DFT results

LaScSe3 (space group Pnma), temperature: 300, grain: 10, mass of: Sc, mass: 102.9
functional: Boltzmann equation in PET-MAD, on a structure that the potential relaxed and DFT didn't, with Sc's mass set to 102.9
average lattice thermal conductivity at 300 K for a grain size of 10 nm (BTE, machine-learning potential, atomic mass of one element changed): 0.79 W/(m K)

double perovskite Ba2NiWO6
functional: r2SCAN+U, with HSE06's ε∞
static relative permittivity: 19.5
measured: Ba(Ni0.5W0.5)O3 (alloy, Fm-3m): static permittivity = 18 (ceramic, at microwave frequency)

CaRhP (space group Pnma)
functional: r2SCAN+rVV10
E_form: -1.06 eV/atom

Ca2Zn2Si3 (space group Cmcm)
functional: r2SCAN with the coupling to phonons
linear specific heat coefficient γ_el (r2SCAN, incl. any SOC correction): 4.42 mJ/(mol K²)

YAl3N4 (space group Cm)
functional: r2SCANh
cell volume per atom: 12.2 Å³/atom

Ta3Al(210) surface (space group Pm-3n)
functional: r2SCAN
electron work function: 4.29 eV

Hf4InC3 (space group P63/mmc)
functional: r2SCAN
incompressibility: 174 GPa

Co7Ni (space group Fm-3m)
functional: r2SCAN
magnetic moment: 1.72 μB per atom

NiTeO4 (space group P2/c)
functional: r2SCAN+U
magnetic moment: 0.00 μB per atom

zinc-blende MnTe(100) surface
functional: r2SCAN
remark: may be polar
surface formation energy: 1.40 J m-2

Zr2NiAl3 (space group R-3m), (12-32) surface, no spin
functional: PBEsol
surface formation energy: 2.08 J m-2

Li5MoO5 (space group C2/m)
functional: r2SCAN+DMFT at 600 K with no U on the anions, paramagnetic, from the conductivity under 0.5 eV
ħω_p (DMFT, σ(ω) integrated from 0 to 0.5 eV): 2.07 eV

CsGaP (space group Immm)
functional: Boltzmann equation in r2SCAN
Wigner coherence term as a fraction of the total lattice thermal conductivity at 300 K (r2SCAN, Boltzmann transport): 3.58 %
mean phonon Γ/ω at 300 K (r2SCAN BTE): 3.12 %

MnIrSi (space group Pnma)
functional: r2SCAN
magnetic moment: 0.00 μB per atom

LaNiIn4 (space group Cmcm)
functional: phonons alone in r2SCAN, at 300 K
electronic mean free path ℓ at T = 300 K from r²SCAN, with any spin–orbit coupling correction included: 9.3 nm
phonon-limited electrical resistivity at 300 K (r2SCAN, including any spin-orbit correction): 23.14 μΩ·cm

β-CrPO4 (space group Cmcm)
functional: r2SCAN+U
remark: without scattering by spins
κ_ph,a (300 K, r2SCAN+U BTE): 40.62 W/(m K)
b-axis κ_L at 300 K from the phonon BTE with r2SCAN+U: 29.49 W/(m K)
c-axis lattice thermal conductivity at 300 K from the Boltzmann transport equation with r2SCAN+U: 29.99 W/(m K)
phonon thermal conductivity κ_ph in the direction where it is highest, from the Boltzmann equation with r2SCAN+U at 300 K: 40.62 W/(m K)
r2SCAN+U BTE mean phonon thermal conductivity at 300 K neglecting phonon-isotope scattering: 33.61 W/(m K)